compound, symmetry, case, method, remark, formation enthalpy [eV]
orthorhombic tantalum gallium silicide Ta5Ga2Si, Fmmm, "neutral Si vacancy (VSi), 32-atom cell, chemical potentials of the pure elements", PBEsol, doubtful: it relaxed to a cell whose proportions differ from the given one's by over 8%, 5.4